DFT results

| crystal | space group | case | method | remark | result |
|---|---|---|---|---|---|
| (010)-oriented Sn2STe surface | Pmc2_1 | 13.8 Å film | r²SCAN | - | IP 4.9 eV |
| Sc3Pd7 | C2/m | - | PBEsol | - | DOS near E_F (about ±0.2 eV) 0.331 states/eV per atom |
| Hf4Sb2AsP | - | (11-20)-oriented film, about 8 Å thick, with N for the outermost P | vdW-DF3-opt2 | - | work function φ 4.2 eV |
| (110)-oriented delta-TaNO surface | - | 9.7 Å film | WC | - | EA 4.3 eV |
| NbW2MoSe8 | Cm | neutral Nb-on-W antisite defect (Nb_{W}) (site 2 of 2), 24-atom cell, from the pure elements | HSE06+D3(BJ) | doubtful: it includes the strain energy of another functional's geometry | E_f -1.0 eV |
| Ga3Al3P4As2 | P-4m2 | neutral Al vacancy (next to 4 P), 24-atom cell, from the pure elements | PBEsol | - | E_f 4.8 eV |
| CaSn2O3 | Pnma | N atom occupying an O lattice site (N_{O}) (site 2 of 2), 4.17% N | r2SCAN+D3(BJ) | - | net spin magnetic moment per cell 1 Bohr magnetons; largest atomic spin magnetic moment 0.470 Bohr magnetons |
| (100)-oriented Sc2Cr2CSi2 surface | C2/m | 4.2 Å film | r2SCAN+SOC | - | work function φ 3.8 eV |